Within HSE06 hybrid DFT, the S-N pair ($\mathrm{S_{C}}$–$\mathrm{N_{C}}$) in 4H-SiC (4H polytype, charge 0, spin 1/2, on the hexagonal site of C and the quasi-cubic site of C, about Cs symmetry, nucleus: C with 4 Si at 1.88 to 1.89 Å, 3.56 Å from the atom with the most spin, mean of 2 alike) (remark: probably depends on the cell's size) is found to have an isotropic ¹³C hyperfine coupling constant of 27.2 MHz, a ¹³C anisotropic hyperfine parameter b (A∥ = a + 2b) of 0.27 MHz, a local spin population from Voronoi analysis of 0.005 electrons and a net s-electron spin within the atom's projector augmented-wave sphere of 0.004 electrons.
The Sn-Mg pair ($\mathrm{Sn_{C}}$–$\mathrm{Mg_{C}}$) in C (Fd-3m) (charge -1, spin 1/2, about C1 symmetry, nucleus: C with 3 C at 1.49 to 1.53 Å and 1 Mg at 2.00 Å, 2.14 Å from the atom with the most spin) was studied in PBEsol on HSE06 geometries, where its isotropic ¹³C hyperfine coupling constant equals 135 MHz, its ¹³C anisotropic hyperfine parameter b (A∥ = a + 2b) equals 30.2 MHz and its local spin population from Voronoi analysis equals 0.260 electrons.